Computed values

We ran PET-OMat-S (machine-learned potential) on Ni3Pt5Si4 (space group I-42m) (I-42m order with 42% unlike pairs) and found that its cell volume per atom is 15 A^3/atom. When CoZrGe (space group Pnma) (+2% uniaxial strain along [010]) is calculated with HISS, the electronic density of states near the Fermi level (within about 0.4 eV) is 0.449 states/eV per atom. When Mo3TaSe6Te2 (space group Cm) is calculated with r2SCAN+D3(BJ), the E_f is -0.6 eV/atom. We ran hybrid DFT (HSE06) on Ni2Cu2TiLa (space group P-3m1) and found that its electronic density of states near the Fermi level (within about 0.2 eV) is 0.440 states/eV per atom.